Computed values

triclinic Ag2BaSiS3Se (P1, No. 1) was studied in r2SCAN, where its strong-absorption onset (α = 10 μm⁻¹) equals 3.061 eV, its R(589 nm) equals 20.84 %, its refractive index at 589 nm equals 2.680, its Im(ñ) at 589 nm equals 0.016, its refractive index at 193 nm equals 2.179 and its Im(ñ) at 193 nm equals 1.599.
trigonal Bi2CN2O2 (P-3m1, No. 164) was studied in SCAN, where its strong-absorption onset (α = 10 μm⁻¹) equals 2.718 eV, its R(589 nm) equals 22.45 %, its refractive index at 589 nm equals 2.801, its Im(ñ) at 589 nm equals 0.000, its refractive index at 193 nm equals 1.566 and its Im(ñ) at 193 nm equals 1.669.
orthorhombic ZnGa2O4 (zinc gallate) (Cmcm, No. 63) was studied in PBEsol, where its strong-absorption onset (α = 10 μm⁻¹) equals 3.637 eV, its R(589 nm) equals 15.67 %, its refractive index at 589 nm equals 2.310, its Im(ñ) at 589 nm equals 0.018, its refractive index at 193 nm equals 2.674 and its Im(ñ) at 193 nm equals 0.745. When ZnGa2O4 (spinel, Fd-3m) is measured, the refractive index is 1.948 (single crystal, at 600 nm, ellipsometry).
Within B3PW91, MoS2 (P-6m2) is found to have a strong-absorption onset (α = 10 μm⁻¹) of 2.664 eV, a R(589 nm) of 32.73 %, a refractive index at 589 nm of 3.675, a refractive index at 193 nm of 2.706 and an Im(ñ) at 193 nm of 2.318. When MoS2 (hexagonal, P63/mmc) is measured, the refractive index is 4.7 (at 589 nm, single value for anisotropic crystal).